Computed values

With r²SCAN+D4, we obtain for Ge2Sb2Te4Se (space group P3m1) an exfoliation energy of 16.9 meV/Å².
Calculations on RbTaF6 (space group R-3) with DFT (r2SCAN) yield a magnetic moment of 0.00 μB/atom.
Calculations on cubic Y3Al3Cr2O12 (space group Ia-3d, No. 230) with r²SCAN+U yield a volume of 11.2 Å³/atom.
With r²SCAN linear response, Monte Carlo, we obtain for alpha-Sr2VO4 (transition: Néel) a Néel temperature by linear response of 105 K. When Sr2VO4 (I4/mmm) is measured, the Néel temperature is 8 K (K2NiF4 type, powder, muon spin rotation).
With DFT (PBE), we obtain for monoclinic Sn(TeO3)2 (space group P2_1/c, No. 14) a formation energy of -1.20 eV/atom.
With DFT (r2SCAN), we obtain for Rh3Pt2Ge3 (space group Pbam) a magnetic moment of 0.00 μB/atom.
Calculations on rhombohedral La2BiTeI (space group R3m, No. 160) with hybrid DFT (HSE06) yield a computed band gap of 1.44 eV.
Calculations on orthorhombic EuPtAl2 (space group Cmcm, No. 63) with DFT (r2SCAN) yield a formation energy of -0.93 eV/atom.
With hybrid DFT (HSE06), we obtain for orthorhombic SbAsS2F2 (space group Pmc2_1, No. 26) a computed band gap of 2.37 eV.
With r²SCAN+U linear response, Monte Carlo, we obtain for perovskite potassium trifluoronickelate (transition: Néel) a Néel temperature by linear response of 198 K. In the lab, it shows a Néel temperature of 253.5 K (perovskite).
Calculations on hexagonal Zr2V3Al (space group P6_3/mmc, No. 194) with DFT (r2SCAN) yield a density of 5.74 g/cm³, a cohesive energy of 4.98 eV/atom and a states at Fermi level of 1.004 per eV per atom.
Calculations on tetragonal K2MgNiF6 (space group P4/mmm, No. 123) with r²SCAN+U yield a density of 3.57 g/cm³ and an energy above competing phases of 1 meV/atom.
With DFT (r2SCAN), we obtain for monoclinic Ba2SrPuO6 (space group P2_1/c, No. 14) a computed least direct gap of 0.91 eV.
Calculations on orthorhombic Ni3SiAs5 (space group Pmn2_1, No. 31) with DFT (r2SCAN) yield a mismatch between the filled Ni d states and copper's of 0.19 eV.
Calculations on orthorhombic Mg(BF4)(HF2) (space group Cmme, No. 67) (orbitals: B F H Mg) with r²SCAN+rVV10 yield a computed excess of a free layer's least direct gap over its band gap of 0.00 eV, a depth of a free layer's highest filled level below the vacuum's of 10.95 eV, a step in the vacuum level across a free layer of 0.00 eV, a computed excess of a free layer's band gap over the crystal's of 0.16 eV and a net moment of a free layer of 0 μB per nm².
With DFT (r2SCAN), we obtain for Te2SO7 (space group Pmn21) an electronic permittivity by r2SCAN of 3.84.
With PBEsol+DMFT at 600 K, paramagnetic, we obtain for inverse trirutile Cr2WO6 (space group P4_2/mnm, No. 136) a largest instantaneous local moment along one axis by DMFT of 3.06 μB, a paramagnet's largest lasting local moment along one axis by DMFT of 2.9 μB and a gap of the paramagnet by DMFT of 1.5 eV.
Calculations on 1H-CaAlSi with DFT (r2SCAN) yield a density of 2.37 g/cm³, an energy above competing phases of -4 meV/atom and a states at Fermi level of 0.32 per eV per atom.
Calculations on orthorhombic CsLiAu2S2 (space group Cmme, No. 67) with DFT (PBEsol) yield a density of 6.68 g/cm³.
With DFT (r2SCAN), we obtain for hexagonal BaAg2 (space group P6/mmm, No. 191) a density of 6.55 g/cm³, a cohesive energy of 2.88 eV/atom and a states at Fermi level of 0.35 per eV per atom.
Calculations on CsAgI2 (space group I4/mcm) with r²SCAN+rVV10 yield a magnetic moment of 0.00 μB/atom.
Calculations on tetragonal Na2CdSnTe4 (space group I-4, No. 82) with DFT (r2SCAN) yield a magnetic moment of 0.00 μB/atom.
With DFT (r2SCAN), we obtain for rhombohedral Ce2Mn9Al8 (space group R-3m, No. 166) a largest atomic moment of 3.55 μB, a magnetisation of 0.37 T and a size of the spin polarisation at Fermi level of 41 %.
With DFT (r2SCAN), we obtain for trigonal ScCuZnP2 (space group P3m1, No. 156) a magnetic moment of 0.00 μB/atom.
Calculations on Mg5Ni3Sb (space group C222) (no spin) with DFT (r2SCAN) yield a density of 4.61 g/cm³, a cohesive energy of 2.98 eV/atom and a states at Fermi level of 0.301 per eV per atom.
Calculations on monoclinic Mn16O31 (space group Cm, No. 8) with r²SCAN+U (remark: the magnetic order is undecided) yield a magnetic moment of 0.94 μB/atom.
Calculations on tetragonal Ga2TeSe4 (space group I4/m, No. 87) with DFT (r2SCAN) yield a magnetic moment of 0.00 μB/atom.
With DFT (r2SCAN), we obtain for BaBe2Ge2O7 (space group Pmn21) a computed least direct gap of 5.18 eV.
With DFT (r2SCAN), we obtain for hexagonal Li2NbVO4 (space group P6_3/mmc, No. 194) (remark: the magnetic order is undecided) a largest atomic moment of 1.41 μB and a magnetisation of 0.00 T.
Calculations on hexagonal La5Sb3As (space group P6_3/mcm, No. 193) with DFT (r2SCAN) yield a largest atomic moment of 0.39 μB, a magnetisation of 0.10 T, a size of the spin polarisation at Fermi level of 8 % and a lead of parallel spins over the best other order of 15 meV per magnetic atom.
Calculations on colquiriite-type LiCaCoF6 with DFT (r2SCAN) yield a density of 3.49 g/cm³, an energy above competing phases of 74 meV/atom and a cohesive energy of 4.55 eV/atom.
With DFT (r2SCAN), we obtain for U3O5F2 (space group C2/m) a computed least direct gap of 0.29 eV.